DFT results

| compound | symmetry | case | method | remark | result |
|---|---|---|---|---|---|
| PtNb2Te6 | C2/m | - | MS1 | doubtful: the k-mesh, or the interpolation on it, may be too coarse | density of states within about 0.2 eV of the Fermi level 0.505 states/eV per atom |
| ScRu2GeSi | I4mm | - | r2SCAN | - | density of states within about 0.2 eV of the Fermi level 0.511 states/eV per atom |
| K2RuCl6 | P-3m1 | - | GAM | - | density of states within about 0.2 eV of the Fermi level 0.635 states/eV per atom; spin polarisation near the Fermi level -100 %; largest spin moment on one atom 1.517 μB |
| Hf3Al | Pm-3n | - | AM05 | - | density of states within about 0.2 eV of the Fermi level 0.960 states/eV per atom; shear modulus (Hill average) 60.95 GPa; Young's modulus (Hill average) 155.8 GPa; elastic constant C11 229.9 GPa; elastic constant C12 60.75 GPa; elastic constant C44 48.83 GPa |
| TiNb5NiPt | Pmm2 | -0.75% biaxial strain in the (100) plane | HSE06 | - | density of states within about 0.2 eV of the Fermi level 0.481 states/eV per atom; energy relative to the unstrained cell 2.379 meV/atom; mean in-plane stress, positive in tension -3.285 GPa |
| Y4Zn4AlPb | P4/m | - | PBEsol | - | density of states within about 0.2 eV of the Fermi level 0.673 states/eV per atom |
| WReSeS3 | - | nanosheet, εxx = +2%, other strain components zero, x ∥ shortest lattice vector | PBEsol | - | density of states within about 0.2 eV of the Fermi level 0.511 states/eV per atom; energy relative to the unstrained cell 3.395 meV/atom; uniaxial stress, positive in tension 1.865 N/m |
| SnBiS | C2/m | at 6 GPa | LDA | - | density of states within about 0.2 eV of the Fermi level 0.224 states/eV per atom |
| La2Ir4GePb3 | P-4m2 | - | r2SCAN | - | density of states within about 0.2 eV of the Fermi level 0.531 states/eV per atom |
| Cd3PbSe4 | Pm-3m | - | LDA | - | density of states within about 0.2 eV of the Fermi level 0.163 states/eV per atom; shear modulus (Hill average) 33.68 GPa; Young's modulus (Hill average) 87.46 GPa; elastic constant C11 145.3 GPa; elastic constant C12 35.71 GPa; elastic constant C44 24.06 GPa |
| MgCu5 | P-62m | - | PBEsol | - | density of states within about 0.2 eV of the Fermi level 0.296 states/eV per atom |
| W2RuNi2Si4 | P3m1 | - | PBEsol | - | density of states within about 0.2 eV of the Fermi level 0.427 states/eV per atom; shear modulus (Hill average) 70.69 GPa; Young's modulus (Hill average) 189.4 GPa; elastic constant C11 292.5 GPa; elastic constant C12 155.5 GPa; elastic constant C13 145.4 GPa |